crystal	space group	theory	formation energy from the elements [eV atom⁻¹]
beta-CoSn₃	-	DFT (r2SCAN)	0.09
Ni₈Ir	I4/mmm	DFT (r2SCAN)	0.01